Simulation summary

Calculations on a C atom (in C12H33HfN4; bonded to 3 H and N; C-N 1.44 Å; one of 3 alike) of reacted Hf(NEtMe)4 (turned into C12H33HfN4 (with H from the slab, on O)) on amorphous SiO2 surface with OH at an areal density of 4.1 nm⁻² (coverage 0.69 per nm²) with PBEsol ΔSCF on r2SCAN+rVV10 geometries (remark: its lab check passed, but had no case like this; one small patch, and a learned potential made the glass; the surface is metastable, as it has a lower form; other products may be lower) yield a core-level C 1s binding energy (from the vacuum level of the adsorbate-free surface, calibrated to one measured line) of 289.98 eV.